Calculated properties

r2SCAN meta-GGA gives Ga2Al5As2Sb5 (space group R3m) an E_f of -0.32 eV per atom. AM05 gives Ba3NbSn2O9 (space group P-3m1) an E_f of -2.48 eV per atom.